Calculated properties

r2SCAN+rVV10 run on bilayer of PtSSe (Se-Pt-S from the bottom) on GaS with its upper layer shifted 5/6 of the cell's long diagonal from AbbA AbC stacking, letters read from the bottom, capitals for anions, all layers strained to one lattice, AbbA BcA stacking at 1/3 (remark: not checked against measurements) finished: energy measured from the AbbA BcA stacking sequence = 39.67 meV per unit cell, interlayer gap Δz between the interfacial atomic planes = 3.580 angstrom, potential step (top vacuum minus bottom vacuum) = -791.7 mV
HSE06-D3(BJ) on r2SCAN+rVV10 geometries run on a parallel bilayer of CdI2-type ZnCl2 on GaS midway between AbbA BcA and AbbA CaB stacking, sites lettered from the bottom, anions in capitals, strained to a common lattice (remark: not checked against measurements; sensitive to the layer spacing, which this method didn't relax) finished: energy measured from the AbbA BcA stacking sequence = 12.82 meV per unit cell
r2SCAN+rVV10 run on parallel bilayer of MgCl2 on GaS with its upper layer shifted 5/12 of the cell's long diagonal from AbbA AbC stacking, letters read from the bottom, capitals for anions, all layers strained to one lattice, AbbA BcA stacking at 1/3 (remark: not checked against measurements) finished: energy measured from the AbbA BcA stacking sequence = 6.02 meV per unit cell, interlayer gap Δz between the interfacial atomic planes = 3.237 angstrom, potential step (top vacuum minus bottom vacuum) = 91.0 mV